Simulation summary

Compound	Space group	Functional	Result
orthorhombic trifluorosulfonium tetrafluoroborate	Pnma, orthorhombic	HSE	theoretical electronic band gap 7.32 eV
rhombohedral LiGa2Al4SnAs7	R3m, rhombohedral	r²SCAN	bulk modulus B0 60 GPa